In2MoO6 in P42/mnm, (100) surface | r2SCAN+rVV10 | surface energy: 1.10 J/m²
ScSnO<sub>2</sub>(0001) surface in R-3m | DFT (r2SCAN) | surface energy: 0.44 J/m²
Ag<sub>2</sub>HgSnSe<sub>4</sub>(2 3 0) surface in Pmn2<sub>1</sub> | r2SCAN+rVV10 | surface energy: 0.34 J/m²
Na<sub>2</sub>ZnSiO<sub>4</sub> (sodium zinc orthosilicate) in Pc, (0 1 0)-oriented surface | r2SCAN+rVV10 | surface energy: 0.79 J/m²
Mg<sub>2</sub>Pb<sub>2</sub>As<sub>3</sub>P(2 0 -1) surface in C2 | r2SCAN+rVV10 | surface energy: 0.66 J/m²
alpha-ZnP2 in P43212, (111) surface | DFT (r2SCAN) | surface energy: 0.78 J/m²
WCr<sub>2</sub>(1 1 0) surface in I4/mmm, non-spin-polarized | DFT (r2SCAN) | surface energy: 3.44 J/m²
Mg<sub>7</sub>ZnSc<sub>16</sub>O<sub>32</sub>(1 0 0) surface in P-43m | DFT (r2SCAN) | surface energy: 1.36 J/m²
BaSrCaIn<sub>6</sub>O<sub>12</sub>(10-10) surface in P-6 | DFT (r2SCAN) | surface energy: 1.13 J/m²
ZrIrSn(11-21) surface in P-62m | DFT (r2SCAN) | surface energy: 1.40 J/m²
Bi6NpO12 in R-3, (14-50) surface | DFT (r2SCAN) | surface energy: 0.30 J/m²
YWC2 in Pnma, (103) surface | DFT (r2SCAN) | surface energy: 1.98 J/m²
Nb<sub>2</sub>Pt<sub>3</sub>(0 1 5) surface in Immm | DFT (r2SCAN) | surface energy: 2.30 J/m²
Mn<sub>15</sub>Ni<sub>16</sub>Ag(1 0 0) surface in Fm-3m | DFT (r2SCAN) | surface energy: 2.05 J/m²
ScNi6Ge4 in P-6m2, (10-10) surface, no spin | DFT (r2SCAN) | surface energy: 1.70 J/m²
pyrite-type platinum diantimonide(2 1 1) surface in Pa-3 | DFT (r2SCAN) | surface energy: 1.11 J/m²